With DFT (r2SCAN), we obtain for the point defect Vac(Pd)^0 in a sheet of palladium selenide (Pd2Se3) (20-atom supercell) a work function of 5.37 eV.

Calculations on the (100) facet of yttrium niobium silicide (YNbSi) (P4/nmm, no. 129) (9.9 Å thick film) with DFT-PBEsol yield a work function of 3.64 eV.

Calculations on the (001) surface of V3Ni2 (I4/mmm) (9.5 Å film) with SCAN+rVV10 yield a work function of 5.20 eV.

Calculations on an intermetallic RuIr3(11-20) slab (R-3m, no. 166) (5.4 Å thick film) with DFT (r2SCAN) yield a work function of 4.93 eV.

Calculations on the (11-20) facet of potassium zirconium telluride (KZrTe2) (R3m, no. 160) (6.1 Å thick film) with hybrid DFT (HSE06) yield a work function of 3.43 eV.

With DFT (r2SCAN), we obtain for a 2D sheet of W2ReS4Se2 (Cm, no. 8) (2-layer stack) (remark: doubtful) a work function of 4.17 eV.

Calculations on the (110) facet of hafnium germanide (HfGe) (Cmcm, no. 63) (10.4 Å thick film) with DFT (LDA) yield a work function of 3.59 eV.

Calculations on the (110) surface of Ta4Rh (I4/m) (10.1 Å film) with HSE12+SOC yield a work function of 4.06 eV.

Calculations on a K2NiF4-type K2CoF4(001) slab (13.0 Å thick film) with DFT-PBEsol yield a work function of 2.67 eV.

Calculations on an intermetallic NiCuAl2(110) slab (P4/mmm, no. 123) (6.1 Å thick film) with DFT (r2SCAN) (remark: doubtful) yield a work function of 4.75 eV.

With DFT-PBEsol, we obtain for an intermetallic MnPt3Cu(001) slab (Cmcm, no. 63) (7.7 Å thick film) (remark: not the ground state) a work function of 5.13 eV.

With DFT (r2SCAN), we obtain for an intermetallic CoPd2Al3(110) slab (P4/mmm, no. 123) (6.2 Å thick film) (remark: doubtful) a work function of 4.82 eV.